gas-phase reaction CoCl2(tmeda) + HF → CoFCl(tmeda) + HCl, tmeda: tetramethylethylenediamine by r²SCAN-D4//PBE0-D3(BJ) (remark: not checked against measurements) -> enthalpy change of the reaction at 298 K 47.9 kJ mol⁻¹
gas-phase reaction Al(dmap)I2 → Al(CH3N(CH2)CH3)I2 + CH3CHO, dmap: 1-dimethylamino-2-propoxide by ωB97M-V//PBE0-D3(BJ) (remark: not checked against measurements) -> molar reaction enthalpy at 298 K 267.8 kJ mol⁻¹
the gas-phase reaction Hf(OMe)3(OtBu) → Hf(OH)(OMe)3 + Me2C=CH2 by ωB97M(2)//PBE0-D3(BJ) (remark: not checked against measurements) -> enthalpy change of the reaction at 298 K 75.5 kJ mol⁻¹
gas-phase reaction MoOF4 + SiCl(OSiH3)3 → MoOClF3 + SiF(OSiH3)3, second reactant: a molecular model of a chloride; surface modeled: silica by r²SCAN-D4//ωB97X-D3(BJ) (remark: not checked against measurements) -> ΔH of reaction at 298 K -31.7 kJ mol⁻¹
Ru(C6H6) + NH3 → RuH(C6H6)(NH2) (gas phase, oxidative addition) by PBE0-D3(BJ)//ωB97X-D3(BJ) (ωB97X-V for some structures) (remark: the same calculation in ωB97M-V missed its lab check on transition metals' reaction enthalpies) -> ΔH of reaction at 298 K -156.1 kJ mol⁻¹
gas-phase ligand-exchange pathway from Ir(acac)(CO)2 + SiCl4 to IrCl(CO)2 + SiCl3OC(CH3)(CHC(CH3)(O)), acac: acetylacetonate by ωB97M-V//ωB97X-D3(BJ) (remark: not checked against measurements) -> ΔH of reaction at 298 K 105.5 kJ mol⁻¹, ΔGr at 1 bar and 100 °C 91.1 kJ mol⁻¹, ΔGr at 1 bar and 200 °C 87.6 kJ mol⁻¹, ΔGr at 1 bar and 300 °C 84.2 kJ mol⁻¹, ΔGr at 1 bar and 400 °C 80.8 kJ mol⁻¹
gas-phase reaction RuF3 + H2 → RuHF2 + HF by ωB97M(2)//PBE0-D3(BJ) (remark: not checked against measurements) -> enthalpy change of the reaction at 298 K -46.4 kJ mol⁻¹
gas-phase reaction Al(CH3CH(CH3)O)Cl2 → AlCl2 + CH3CH(CH3)O by ωB97M(2)//PBE0-D3(BJ) (remark: not checked against measurements) -> molar reaction enthalpy at 298 K 477.8 kJ mol⁻¹